Calculated properties

MgHfO3 [R-3] / r2SCAN+rVV10 / total magnetic moment per atom: 0.0 Bohr magnetons per atom
Fe3CrO6 [R-3] / HSE / total magnetic moment per atom: 0.2 Bohr magnetons per atom
Pb2ZnTeO6 [R3, #146] / r2SCANh / total magnetic moment per atom: 0.0 Bohr magnetons per atom
KZr3Te6 [R-3, #148] / r²SCAN / total magnetic moment per atom: 0.0 Bohr magnetons per atom
Sc6Ni16Si7 [Fm-3m] / r²SCAN (remark: the magnetic order is undecided) / total magnetic moment per atom: 0.0 Bohr magnetons per atom
SrCu3O4 [Cmmm, #65] / r²SCAN / total magnetic moment per atom: 0.0 Bohr magnetons per atom
TlAlSi2Te6 [C2, #5] / HSEsol / total magnetic moment per atom: 0.0 Bohr magnetons per atom
LuAl [Cmcm] / GGA-PBE / total magnetic moment per atom: 0.0 Bohr magnetons per atom